{"compound": "PtCa2O4", "space_group": "Pbam", "system": "(100)-oriented surface, d_slab = 11.4 Å", "method": "r²SCAN", "electron affinity [eV]": 3.58}
{"compound": "AuBa2P", "space_group": "R-3m", "method": "mBEEF", "electron effective mass [electron masses]": 0.39}
{"compound": "Sc4Au2CuGa", "space_group": "R-3m", "system": "(11-20) surface, 7.0 Å film", "method": "HSE06", "density of states within about 0.2 eV of the Fermi level [states/eV per atom]": 0.484}
{"compound": "SrHN", "space_group": "Cmcm", "system": "(001)-oriented surface, d_slab = 16.3 Å", "method": "PBEsol", "ionization energy [eV]": 2.66}